DFT (r2SCAN) run on monoclinic AgCuPd₂La₂Ca₂ (#8) finished: shortest distance from Ca to its first shell of neighbours = 3.065 Å, longest distance from Ca to its first shell of neighbours = 3.180 Å
hybrid DFT (HSE06) run on monoclinic Ca₅BaO₆ (#12) finished: shortest distance from Ca to its first shell of neighbours = 2.319 Å, longest distance from Ca to its first shell of neighbours = 2.511 Å
DFT (r2SCAN) run on monoclinic InPt₂Ca₂ (#15) finished: shortest distance from Ca to its first shell of neighbours = 3.024 Å, longest distance from Ca to its first shell of neighbours = 3.774 Å